DFT results

| Compound | Space group | Case | Method | Remark | Result |
|---|---|---|---|---|---|
| isolated Al adatom at the A-type step (square microfacet) of Cu(111) | - | - | transition-state theory on RPBE with r²SCAN+rVV10's prefactor | the same calculation in r2SCAN+rVV10 missed its lab check on barriers; the prefactor is assumed, and may be tenfold off; only a scale, as the barrier is under 3 kT | exchange rate per path for step descent at 100 °C 1.5e+11 s⁻¹; exchange rate per path for step descent at 250 °C 3.5e+11 s⁻¹; exchange rate per path for step descent at 400 °C 5.5e+11 s⁻¹ |
| gas-phase ion-pair dissociation e⁻ + HfOCl → HfCl⁺ + O⁻ + e⁻ | - | - | PBE0-D3(BJ)//ωB97X-D3(BJ) | not checked against measurements | thermochemical reaction threshold ΔE(0 K) 13.09 eV |
| InGaZnO4 | P2/m, No. 10 | Al_{Ga}–O_{i}, Ga and Zn ordered in rows, charge 0, on the O site with 1 Ga at 1.94 Å and 3 In at 2.21 to 2.23 Å, atom: O with 1 O at 1.45 Å, 1 Al at 1.83 Å and 1 In at 2.19 Å, part of the defect | r²SCAN ΔSCF | such values missed their lab check | O 1s core-level binding energy shift relative to the average over O sites in the perfect crystal 1.74 eV; initial-state contribution to the O 1s core-level shift relative to the average over O sites in the perfect crystal 1.20 eV; final-state contribution to the O 1s core-level shift relative to the average over O sites in the perfect crystal 0.54 eV |
| reaction GeHFCl(g) + e⁻ → GeHCl(g) + F⁻(g) | - | - | r²SCAN-D4//ωB97X-D3(BJ) | not checked against measurements | thermochemical reaction threshold ΔE(0 K) 0.73 eV |
| wurtzite ZnO | P6_3mc, No. 186 | Sb_{Zn}, defect charge +1, conc. 1E20 cm-3, temp. 300 K, relaxation-time approx., w/o free-carrier scattering | r²SCAN + T-matrix and Boltzmann transport | this method missed its lab check on dopants that give free carriers; the defect's scattering is probably a little low | phonon frequency at 50% thermal conductivity accumulation 2.9 THz; mean free path below which phonons carry 50% of the heat 25 nm |
| rutile TiO2 with 1 Ti replaced by Sc and 1 interstitial hydrogen in a supercell of 16 formula units | - | lowest-energy configuration found, zero stress, space group P1 | DD-PBE0 on r²SCAN+rVV10 geometries | not checked against measurements; the rutile cell can't hold a distortion that may lower it | calculated VBM–CBM gap 3.16 eV |
| W adatom on a free-standing 1H-MoS2 monolayer with a single top-side S vacancy, biaxially stretched by 2% | - | adsorption site on approach from below | r²SCAN+rVV10 | - | net Bader charge of W 1.17 e; m_Hirshfeld(W) 0.00 Bohr magnetons; total spin moment of the cell 0 Bohr magnetons; shortest W–Mo distance d_min 2.19 Å; shortest W–S distance d_min 2.29 Å |
| cubic BAs | F-43m, No. 216 | Mg diffusing interstitially, path: the lowest for long-range travel, charge +2 | HSE06 | not checked against measurements | activation barrier for hopping 2.17 eV; ΔVm (> 0 if the migration barrier rises under compression) 3.9 Å³; rate of change of the diffusion barrier with equibiaxial tensile strain in the (001) plane -54 meV/%; lowest (signed) strain coefficient of the migration energy among orientations, under uniaxial tension along [110] -74 meV/%; maximum strain derivative of the migration barrier over orientations, uniaxial stress along [110] (tensile strain positive) 22 meV/% |
| SiH3I adsorbed on the Ni/Si-terminated NiSi(111) surface | - | - | detailed balance with unit sticking on optB88-vdW//rev-vdW-DF2 | the same calculation in rev-vdW-DF2 missed its lab check on binding energies | log10 of the rate constant for desorption in s⁻¹ at 200 °C 9.9; log10 of the rate constant for desorption in s⁻¹ at 300 °C 10.8; log10 of the rate constant for desorption in s⁻¹ at 400 °C 11.4 |
| polar orthorhombic (Pca21) HfO2 with Sm on 18.8% of the cation sites and compensating vacancies on 4.69% of the O sites | - | stress-free, one quasi-random Hf26Sm6O61 cell | r²SCAN+rVV10 | the polar phase is strongly distorted | density ρ 9.808 g/cm^3; effective phonon frequency of the polar modes 272 cm⁻¹ |
| gas-phase ion-pair dissociation e⁻ + ZrOCl → ZrO⁺ + Cl⁻ + e⁻ | - | - | PBE0-D3(BJ)//ωB97X-D3(BJ) | not checked against measurements | thermochemical reaction threshold ΔE(0 K) 8.07 eV |
| bare RuAl(110) | - | C atom (bonded to H, 2 C and Ru; one of 4 alike) of intact adsorbed (benzene)(1,3-cyclohexadiene)ruthenium, coverage 1.00 per nm² | PBEsol ΔSCF on r²SCAN+rVV10 geometries | not checked against measurements; partly dissociated, with a bond stretched by over 18%; at best metastable, as a reacted form is lower | core-level C 1s binding-energy shift (relative to C bonded to H, 2 C and Ru in gaseous Ru(C6H6)(chd), 1.41, 1.42 and 2.21 Å from its heavy neighbours, after adding the adsorbate-free surface's work function) -1.22 eV |
| BHF(a) → BH(a) + F(a) on the W(110) facet | - | - | harmonic transition-state theory on r²SCAN+rVV10//rev-vdW-DF2 | the same calculation in rev-vdW-DF2 missed its lab check on barriers | log10 of the rate constant of the forward reaction in s⁻¹ at 200 °C 0.6; log10 of the rate constant of the forward reaction in s⁻¹ at 300 °C 2.6; log10 of the rate constant of the forward reaction in s⁻¹ at 400 °C 4.0; log10 of the reverse rate constant in s⁻¹ at 300 °C, per site at unit coverages 3.1 |
| gas-phase reaction Zr(NMe2)3 → Zr(NMe2)2 + NMe2 | - | - | CCSD(T)//PBE0-D3(BJ) | not checked against measurements; a ground state's spin is unsure | bond dissociation enthalpy (BDE) at 298 K 377.3 kJ/mol |
| gas-phase dissociative ionization e⁻ + As(iPr)Cl2 → As(iPr)Cl + Cl⁺ + 2 e⁻ | - | - | PBE0-D3(BJ)//ωB97X-D3(BJ) | not checked against measurements | thermochemical reaction threshold ΔE(0 K) 16.31 eV |
| clean Ru(0001) | - | reaction AlMe3 → AlMe2* + Me* (AlMe3 = trimethylaluminium) at a full inhibitor layer of (dimethylamino)trimethylsilane (bound by SiMe3(NMe2) → SiC5H14N* + ½ H2; 1.9 per nm²), simulation cell cross-section 1.57 nm² | rev-vdW-DF2//r²SCAN+rVV10 | not checked against measurements; other bonds change too; the inhibitors move aside, over an unknown barrier | reaction energy from the separated reactants to the adsorbed products -1.43 eV |
| substrate-free ZrO2 film 6 cation layers thick, cut parallel to the (-111) plane of the monoclinic P21/c crystal | - | lanthanum doping in the second cation plane, 2 La in place of Zr plus 1 O vacancy per 44 Å², bare surfaces | one-shot HSE06 on r²SCAN+rVV10 orbitals and geometries | the same calculation in r2SCAN+rVV10 missed its lab check | ΔE_seg referenced to the film's central layers (negative if exothermic) -0.275 eV per La |
| bare monoclinic ZrO2(-111) | - | surface O atom (bonded to 2 Zr, and to B of the adsorbate; level with the adsorbate-free surface's top heavy atom) beside reacted B2H6 (rearranged), coverage 0.75 per nm² | r²SCAN+rVV10 | other products may be lower | minimum O–Zr bond length 2.13 Å; largest bonded O–Zr distance 2.16 Å; d(O–B_ads) 1.39 Å |
| dissociative electron ionisation of an isolated GeCl2(NH2)2 molecule into GeCl2(NH2)⁺, neutral NH2 and 2 outgoing electrons | - | - | B2GP-PLYP-D3(BJ)//ωB97X-D3(BJ) | not checked against measurements | thermochemical reaction threshold ΔE(0 K) 11.25 eV |
| rearranged surface-fluorinated m-HfO2(-111) slab bearing F, with a further 2 F substituted for each of 0.8 O atoms per nm² | - | 1.31 nm^2 surface supercell | r²SCAN+rVV10 | a rebuilt layer, which a real surface needn't reach | modification-induced vacuum level shift, measured against the potential deep inside the slab 0.46 eV |
| isolated Cu(ads) at step B (triangular microfacet) of Au(111) | - | - | transition-state theory on PBEsol with r²SCAN+rVV10's prefactor | the same calculation in r2SCAN+rVV10 missed its lab check on barriers; only a scale, as the barrier is under 3 kT | Γ_hop per path on the terrace at 250 °C 1.5e+11 s⁻¹; Γ_hop per path on the terrace at 400 °C 2.8e+11 s⁻¹ |
| Cu2O(100) with a bridging OH density of 5.6 nm⁻², as a model of the native oxide on Cu | - | reaction O-H* + HfCl4 → O-HfCl3* + HCl at a full inhibitor layer of butylphosphonic acid (bound by BuPO3H2 + OH* → PC4H10O3* + H2O; 5.6 per nm²), less one molecule per cell,, A = 1.43 nm², P = 10 Pa | transition-state theory on optB88-vdW//r²SCAN+rVV10 | not checked against measurements; from a constrained structure, not a true saddle; the reference layer relaxed to a lower form; the true top may be higher; with estimated vibrations | Arrhenius activation energy of the reaction from the adsorbed state at 250 °C 1.52 eV; decadic logarithm of the rate coefficient in s⁻¹ for reaction out of the adsorbed state at 250 °C -2.2; log10 of the reaction probability per impingement at T = 250 °C -13.1 |
| gaseous TaF4(NHMe) | - | name: tetrafluoro(methylamido)tantalum | binary-encounter-Bethe (BEB) theory on Hartree-Fock orbitals with an ωB97M-V threshold | not checked against measurements; Hartree-Fock's electronic state may differ from DFT's | total electron impact ionisation cross-section at 12 eV 0.166 Å²; total electron impact ionisation cross-section at 15 eV 0.489 Å²; total electron impact ionisation cross-section at 20 eV 1.75 Å²; total electron impact ionisation cross-section at 30 eV 5.38 Å²; total electron impact ionisation cross-section at 50 eV 9.20 Å²; total electron impact ionisation cross-section at 70 eV 10.8 Å² |
| low quartz (SiO2) | - | Al_{Si}–As_{Si}, charge -1, spin 1/2, about C1 symmetry, nucleus: Al with 4 O at 1.72 to 1.75 Å, part of the defect, 3.15 Å from the atom with the most spin | r²SCAN on HSE06 geometries | this charge is never the stable one | quadrupole coupling constant CQ(²⁷Al) 3.40 MHz; site spin magnetisation (Voronoi-cell integration) 0.001 electrons |
| 4-layer stack of InSe in AbbA BccB CaaC BccB stacking | - | stacking order: bottom → top, anions: uppercase | r²SCAN+rVV10 | - | out-of-plane distance between the interfacial atomic planes of layers 1 and 2 from the bottom 3.124 Å; out-of-plane distance between the interfacial atomic planes of layers 2 and 3 from the bottom 3.118 Å; out-of-plane distance between the interfacial atomic planes of layers 3 and 4 from the bottom 3.124 Å |
| polar Pca2₁ phase of HfO2 with 6.25 cat.% La and 6.25 cat.% Ta | - | (001) film with εxx = εyy = +2% in the film plane, one quasirandom Hf28La2Ta2O64 supercell, monodomain, index 1 for the long axis, index 3 for the polarization direction relative to fluorite | r²SCAN+rVV10 | - | clamped-ion contribution to the piezoelectric constant e33 0.57 C m⁻²; relaxed-ion minus clamped-ion piezoelectric constant e33 -2.92 C m⁻²; clamped-ion C33 426 GPa |
| an O dangling bond (backed by one Al) near the interface of amorphous Al2O3 on monolayer WSe2 | - | 1.0 Å into the amorphous Al2O3 from interface 2, Fermi level at the VBM of monolayer WSe2, against H2 molecules | HSE06+D3(BJ) | one site in one model; not converged with the cell's size; not checked against measurements | formation energy starting from the H-saturated site, charge state q = +1 3.00 eV |
| isolated slab with 4 metal-atom layers built from bulk ferroelectric Pca21 Hf0.5Zr0.5O2 in the (001) orientation | - | spontaneous polarization along c, Hf/Zr/Hf/Zr plane sequence, 2 H2O/26 Å² adsorbed on each face, 1 H⁺/26 Å² shifted from the + face to the − face | r²SCAN+rVV10 | not checked against measurements | mean bond length in cation plane 1 from the P+ surface 2.137 Å; mean bond length in cation plane 2 from the P+ surface 2.141 Å; mean bond length in cation plane 3 from the P+ surface 2.141 Å; mean bond length in cation plane 4 from the P+ surface 2.138 Å |
| interstitial O2 in amorphous In-Ga-O (In:Ga = 1:1) | - | next to a void, where at charge 0 it settles as triplet-state O2, both O atoms lacking metal bonds, Fermi level at the bottom of the conduction band, O2 gas as the reference state | DD-PBE0 | a learned potential made the glass; not checked against measurements, and a related check on crystals missed; without dispersion; one site in one model; includes a lasting rearrangement of the glass | energy of formation for charge state -2 -1.41 eV |
| perovskite SrTiO3 supercell of 4 formula units with 1 Ti replaced by Zn and 1 O removed | - | zero-stress geometry with Cm symmetry, lowest-energy atomic arrangement found, axes chosen so that apc ≤ bpc ≤ cpc | PBEsol | the same calculation in r2SCAN+rVV10 missed its lab check; the cell is polar, so this may be a frozen ferroelectric's response; omits the quantum motion that keeps real SrTiO3 non-polar | soft TO mode frequency for E ∥ a 79 cm⁻¹; soft-mode frequency along the b axis 70 cm⁻¹; soft-mode frequency (E ∥ c) 79 cm⁻¹; ratio of the soft-mode dielectric strength to the ionic permittivity along a 0.14; soft-mode fraction of the ionic dielectric constant along b 0.28; fraction of the c-axis ionic permittivity due to the soft mode 0.15 |
| non-crystalline In2O3 | - | O atom (bonded to 3 In; 2.25 Å from the defect) at interstitial H (charge -1; as a hydroxyl; nearest metals In at 2.7 Å, In at 2.8 Å, In at 2.9 Å, In at 3.0 Å and In at 3.1 Å) | r²SCAN | not checked against measurements; a learned potential made the glass; it may ionize in a larger cell; metals trap two of the electrons, and in HSE06 such forms are almost never as stable as charge +1; without the cell's charged background, about 0.2 eV higher per unit of positive charge; with the core hole its sign may differ | O 1s XPS binding energy shift (initial-state approximation) referenced to the mean of all O sites in the defect-free film -0.46 eV; initial-state O 1s core-level binding energy shift relative to the same atom in the defect-free structure 0.09 eV |
| gas-phase reaction MoO2Br2 + Si(OH)(NH2)3 → MoO2(OSi(NH2)3)Br + HBr | - | second reactant: a molecular model of a silanol on nitride; surface modeled: silicon nitride | PBE0-D3(BJ)//ωB97X-D3(BJ) | not checked against measurements; the new group bends back onto the metal, which a surface may not allow | H(products) − H(reactants) at 298 K -6.7 kJ/mol |